According to HSE06, interstitial Pt in silicon carbodiimide nitride in Aea2, no. 41 (remark: a lower state may be missing; spin-orbit coupling matters here, and is left out; less sure for a partly filled d or f shell; a charge may not be stable; the carriers may be the host's own; the host's gap may be too narrow; this method missed its lab check) has a (2-/4-) CTL above the VBM of 5.64 eV and a (2-/4-) CTL below the CBM of 0.14 eV.